Within PBE0-D3(BJ)//ωB97X-D3(BJ), the gas-phase oxidative addition CoCp(CO) + H2 → CoH2Cp(CO) (remark: the same calculation in ωB97M-V missed its lab check on transition metals' reaction enthalpies) is found to have a 298 K reaction enthalpy of -16.3 kJ/mol.
a two-atom system of uncharged Ne and Ba in free space (lowest-energy state found, classical scattering from the repulsive branch, Ne incident on Ba at rest, as a function of laboratory energy) was studied in scalar-relativistic r2SCAN (remark: not checked against measurements; the basis may hold a barely bound electron too tightly), where its cross-section for nuclear stopping at an energy of 3441 eV equals 383 eV Å².
the gas-phase dissociation SiMe2(NHSiMe3)⁺ → SiMe2 + NHSiMe3⁺ (rearranged) was studied in ωB97M-V//ωB97X-D3(BJ) (remark: not checked against measurements), where its D(0 K) equals 3.90 eV.
Within ωB97M-V/SMD//B3LYP-D4 with no outer waters, aqueous [Zr(C5H7O2)(OH)(H2O)4]²⁺ (pentagonal bipyramidal, singlet, ligand bound by 2 carbonyl O; ligand, in any protonation state: acetylacetonate) is found to have a Wiberg bond order from Zr to the ligand's carbonyl O of 0.55, a Zr-OH bond order (Wiberg) of 1.10, a min. Zr–O(aqua) Wiberg bond order (WBO) of 0.32 and a largest Zr–water Wiberg bond order of 0.36.
AlMe2Cl adsorbed on bare amorphous Al2O3 (coverage 0.90 per nm², intact) was studied in r2SCAN+rVV10 (remark: one small patch, and a learned potential made the glass; at best metastable, as a reacted form is lower in r2SCAN+rVV10), where its surface distortion energy equals 0.67 eV, its E_def(adsorbate) equals 0.82 eV, its interaction energy of the strained adsorbate and surface in the distortion/interaction analysis equals -4.33 eV and its nonlocal dispersion contribution to the adsorption energy equals -0.27 eV.
Within r²SCAN, an O atom (neighbours Ga at 1.83 Å (which has 4 O), Ga at 1.94 Å (5 O), Ga at 2.00 Å (5 O)) in amorphous GaZnO_x (Ga/Zn = 1/1) (defect-free, melt-quenched sample 1) (remark: not checked against measurements; a learned potential made the glass) is found to have an O 1s binding energy shift in the initial-state approximation, relative to the O mean in the pristine film of -0.07 eV.
Within transition-state theory on r2SCAN+rVV10, the reaction N-[C3H7Cl2Si]* + HfCl4 → N-HfCl3* + [C3H7Cl2Si]Cl at a full inhibitor layer of trichloro(propyl)silane (bound by Si(nPr)Cl3 + H* → SiC3H7Cl2* + HCl; 2.6 per nm²), less one molecule per cell, on amorphous Si₃N₄, surface groups: 4.3 NH₂/nm² + 4.3 NH/nm² (in-plane cell area 1.16 nm², pressure of the gas 10 Pa) (remark: not checked against measurements; an unconfirmed saddle; its edge-sharing tetrahedra may be unusually reactive; one patch of a glass that a learned potential made; the slab has a lower form; with estimated vibrations) is found to have a log10 of net reaction events per site per second at 150 °C, disregarding competing reactions of -13.5, a log10 of net reaction events per site per second at 250 °C, disregarding competing reactions of -11.3 and a log10 of net reaction events per site per second at 350 °C, disregarding competing reactions of -9.7.
rutile TiO2 with 2 Al for Ti and 1 O vacancy in 8 formula units (lowest arrangement found, (101) film at +1% biaxial strain, space group P1) was studied in LDA (remark: not checked against measurements), where its E(strained) − E(stress-free) equals 6.4 meV per formula unit and its avg. in-plane stress (tensile +, compressive −) equals 3.3 GPa.
Within GGA-PBEsol, H at the symmetric [11̄00] tilt grain boundary with (112̄3) boundary plane in hcp Ru (area per solute atom of 0.83 nm²) (remark: only its sign in r2SCAN was checked against measurements) is found to have a Rice-Wang change in work of separation per solute atom, solute at its most stable site on either fracture surface (negative if embrittling) of -0.68 eV.
Within RPBE, the point defect Nᵢ in Pt₂Si (platinum silicide) (I4/mmm) (remark: not checked against measurements) is found to have a defect formation energy relative to the lowest-energy N site at the Pt-rich limit where a native defect becomes spontaneous of 0.10 eV, a defect formation energy relative to the lowest-energy N site at the Si-rich limit where a native defect becomes spontaneous of 1.49 eV and a defect formation energy relative to the lowest-energy N site, with chemical potentials halfway between their extremes of 0.79 eV.
Within HSE, an O vacancy with added NH near the interface of amorphous Al₂O₃ on amorphous InGa₃Zn₂O₈ (at a depth of 0.7 Å in amorphous Al₂O₃ from interface 1) (remark: one site in one model; shallow levels aren't counted; includes a wider rearrangement of the stack) is found to have an equilibrium charge state for EF = E_VBM of a-InGa₃Zn₂O₈ of 2 e and a thermodynamically stable charge state for EF at the a-InGa₃Zn₂O₈ CBM of 0.00 e.
Within r2SCAN on r2SCAN+rVV10 geometries, a C atom (bonded to 3 H and N; C-N 1.47 Å; one of 5 alike) of intact adsorbed ZrCp(NMe2)3 on amorphous InGaZnO₄ surface at a coverage of 6.9 OH per nm² (θ = 0.86 nm⁻²) (remark: one small patch, and a learned potential made the glass; the surface is metastable, as it has a lower form; at best metastable, as a reacted form is lower) is found to have a net Bader charge of the carbon atom in the ground state of 0.28 e, a Bader charge of C with the core hole (hole charge included) of -0.81 e, a screening electrons gained by the adsorbate with the core hole (Bader count, which overstates charge transfer) of 0.15 and a range of initial-state C 1s core-level shifts among like atoms (max − min) of 0.52 eV.
Within r2SCAN+rVV10 on rescaled rev-vdW-DF2 geometries, one N atom filling a single Si vacancy 3.0 Å beneath the Co/Si-terminated (100) facet of CoSi (relaxed N position: off-site) (remark: the same calculation in rev-vdW-DF2 missed its lab check on pure metals; the slab may have a lower magnetic state; the clean slab may be magnetic; run without spin, though it may be magnetic) is found to have an energy change on replacing one silicon atom with nitrogen drawn from gaseous NH₃ less 3/2 H₂, the removed atom going to solid silicon of 4.33 eV.
a vacancy of Sn beside a vacancy of S in free-standing monolayer 1T-SnS2 was studied in r2SCAN+rVV10 (remark: an unsure charge correction; such values missed their lab check), where its trap level Et − Ev (0/2-) equals 2.07 eV, its trap depth Ec − Et (0/2-) equals -0.12 eV and its CTL (0/-2) w.r.t. vacuum equals -5.04 eV.
Ge on N's site in wurtzite AlN (P63mc) (charge 0, spin 1/2, about C1 symmetry, nucleus: N with 4 Al at 1.87 to 1.89 Å, 3.13 Å from the atom with the most spin, mean of 2 alike) was studied in r2SCAN on HSE06 geometries, where its CQ(¹⁴N) equals -0.55 MHz and its Voronoi atomic spin population ρ equals 0.032 electrons.
Within r2SCAN+rVV10, wurtzite GaN co-doped with Zn (8.33% of cation sites) and Zr (8.33% of cation sites) ((0001) film, biaxial strain ε = -2%, one quasi-random cation arrangement in a Ga₄₀Zn₄Zr₄N₄₈ cell) is found to have a mean BEC of N perpendicular to c of -2.68 e and a mean Z*zz of N (z ∥ c) of -2.87 e.